DFT results

Formula; Symmetry; Case; Functional; Remark; Result; measured
hexagonal Gd₂O₃; -; -; B1WC; -; "calculated largest energy gap near the Fermi level 5.104 eV; calculated energy separation between the highest filled and lowest empty states 5.104 eV; maximum spin magnetic moment on a single atom 6.829 μB"; Gd2O3 (cubic, Ia-3): band gap = 5.4 eV
La₅SnTe₄; I4/m; (100)-oriented surface, t_film = 10.2 Å; HSE06; -; work function φ 2.80 eV; -
Zr₆Mn₇; R-3m; (10-11)-oriented surface, t_film = 4.2 Å; HSE06; -; calculated E_g 0.00 eV; -
Y₂Ni₂Te; P-6m2; -; PBEsol; without LO-TO splitting; highest phonon wavenumber at q = 0 (without LO–TO splitting) 260 1/cm; -